First-principles data

* Mn2Au3Al (P4mm): PBEsol average DOS within approximately ±0.2 eV of the Fermi level 0.577 states/eV per atom, spin polarisation of the electronic states near the Fermi level -47.10 %, maximum spin magnetic moment on a single atom 3.778 Bohr magnetons
* tetragonal CaTiO3 (I4/mcm), -2.25% uniaxial strain along [001]: vdW-DF3-opt1 computed band gap 2.3 eV; vs observed: unstrained CaTiO3 (perovskite): band gap 3.5 eV (approximate value)
* Lu6Ga2N (Fm-3m): MACE-MPA-0 (machine-learned potential) isotropic shear modulus μ (Hill approximation) 32.86 GPa, Young's modulus (Voigt–Reuss–Hill average) 83.37 GPa, c11 95.42 GPa, c12 42.31 GPa, c44 37.89 GPa, Poisson's ratio (Voigt–Reuss–Hill average) 0.269
* yttrium bismuth oxide (Y₃BiO₆) (R-3): MACE-MPA-0 (machine-learned potential) bulk modulus K 124 GPa